Calculated properties

[LAK on r²SCAN geometries] amorphous InGaZnO4 of low density (5.53 g/cm³), Ga atom (with a share of the trapped electrons; neighbours O at 1.87, 1.91, 2.09 and 2.10 Å; nearest metal Zn at 2.50 Å; 1.81 Å from the defect) at an O vacancy (charge 0; the missing O was bonded to 1 Ga and 3 Zn; nearest metals Zn at 1.7 Å, Ga at 1.8 Å, Zn at 2.2 Å, Zn at 3.3 Å and Zn at 3.5 Å) (remark: such values missed their lab check; a learned potential made the glass; the sign means little, as η is near 1): ⁷¹Ga NMR quadrupolar coupling parameter C_Q = 15.0 MHz, asymmetry parameter of the nuclear quadrupole interaction = 0.97